Computed values

lead(IV) sulfide (PbS2) (P-3m1, trigonal) / Boltzmann equation in r2SCAN+rVV10 / relative coherence contribution to the lattice thermal conductivity at 300 K (BTE, r2SCAN) 2.00 % / highest-to-lowest directional ratio of lattice thermal conductivity κ_l at 300 K obtained by solving the BTE with r2SCAN force constants 4.37 / minimum principal component of κ_ph(300 K) from the BTE at the r²SCAN level 1.26 W/mK / average relative linewidth ⟨Γ/ω⟩ at 300 K from the r2SCAN phonon Boltzmann equation 3.70 % / direction-averaged lattice contribution to the thermal conductivity at 300 K from Boltzmann transport theory at the r2SCAN level 4.10 W/mK